Compound & Symmetry & System & Theory & Remark & Result \\
\hline
Cu2Al2TeSe3 & C2 & N incorporated on the Se sublattice (N_Se), site 2b at 0 0.76 0.5 & DD-RSH-CAM & - & acceptor ionization energy (0/1-) 0.08 eV; (0/1-) CTL below the CBM 2.62 eV \\
CaGeSiO5 & C2/c & O vacancy defect (Vac_O), site 8f at 0.19 0.43 0.91 & r²SCAN with HSE06 band edges & - & (2+/0) CTL above the VBM 3.66 eV; (2+/0) CTL below the CBM 2.06 eV; acceptor ionization energy (0/1-) 5.32 eV; (0/1-) CTL below the CBM 0.40 eV; (1-/2-) CTL above the VBM 5.49 eV; (1-/2-) CTL below the CBM 0.24 eV \\
SrZnPF & P4/nmm & Li on Zn's site & r²SCAN with HSE06 band edges & - & acceptor ionization energy (0/1-) 0.05 eV; (0/1-) CTL below the CBM 1.66 eV \\
CuAuIn2S4 & Fmm2 & Au vacancy defect (Vac_Au) & hybrid DFT (HSE06) & - & acceptor ionization energy (0/1-) 0.16 eV; (0/1-) CTL below the CBM 1.59 eV \\
monoclinic Ga2O3 & - & N–N complex (N_O–N_O) & PBE0 & - & (3+/2+) CTL above the VBM 1.94 eV; (2+/0) CTL above the VBM 2.26 eV; (0/2-) CTL above the VBM 4.05 eV \\
NH4CsF2 & Pnma & F self-interstitial (F_i) & r²SCAN with HSE06 band edges & - & (1+/0) CTL above the VBM 2.30 eV; donor ionization energy (1+/0) 5.42 eV; acceptor ionization energy (0/1-) 2.85 eV; (0/1-) CTL below the CBM 4.87 eV \\
Cs2Ac2ZrSe6 & C2/m & Nb incorporated on the Zr sublattice (Nb_Zr) & hybrid DFT (HSE06) & - & (1+/0) CTL above the VBM 1.30 eV; donor ionization energy (1+/0) 1.38 eV; acceptor ionization energy (0/1-) 1.98 eV; (0/1-) CTL below the CBM 0.70 eV \\
CuPdSbS3 & P212121 & F incorporated on the S sublattice (F_S), site 4a at 0.22 0.13 0.91 & r²SCAN with HSE06 band edges & further charges may be stable & (1+/1-) CTL above the VBM 0.89 eV; (1+/1-) CTL below the CBM 0.46 eV \\